Simulation summary

r²SCAN gives W substituting for Rh at the Σ5 (310)[001] symmetric tilt grain boundary in RhAl with the CsCl structure (on a Rh site at a distance of 1.3 Å from the grain boundary plane, 1 solute atom per 0.84 nm² of boundary) (remark: not checked against measurements) an energy of the segregated solute minus that of the solute on a substitutional site in bulk RhAl of -0.23 eV.